crystal, theory, remark, electron barrier [eV], hole barrier [eV]
TiRu(100) [Pm-3m] contact on CdS(11-20) [P63mc], r2SCAN+rVV10 with HSE06 band edges, this method failed a lab check: a barrier's change between two metals on one substrate, 0.386, 1.81
Ag(111) [Fm-3m] contact on Sr4P2O(001) [I4/mmm], r2SCAN+rVV10 with HSE06 band edges, this method failed a lab check: a barrier's change between two metals on one substrate, 0.552, 1.35
1L-HfSe2 on a VN(100) electrode, r2SCAN+rVV10 with HSE06 band edges, "this method failed a lab check: a barrier's change between two contacts, against spectra", 0.219, 0.917
monolayer InSe on Sn(101), r2SCAN+rVV10 with HSE06 band edges, "this method failed a lab check: a barrier's change between two contacts, against spectra", 0.380, 2.03
NiSi(111) [Pnma] contact on SnF3(100) [Fm-3m], r2SCAN+rVV10 with HSE06 band edges, this method failed a lab check: a barrier's change between two metals on one substrate, 1.56, 2.41
NdMg2(110) [Fd-3m] contact on CdSnAs2(110) [I-42d], r2SCAN+rVV10 with HSE06 band edges, this method failed a lab check: a barrier's change between two metals on one substrate; 4f levels left out, -0.287, 0.478
Cr on Ga2AsSb(110), r2SCAN with HSE06 band edges, this method failed a lab check: a barrier's change between two contacts on one III–V crystal; this method failed a lab check: a barrier's change between two nitrides or other such compounds on Si or Ge, -0.0347, 0.446
Ir3Si4(100) [Pnma] contact on SrHfO3(010) [Pnma], r2SCAN+rVV10 with HSE06 band edges, this method failed a lab check: a barrier's change between two metals on one substrate, 1.30, 4.45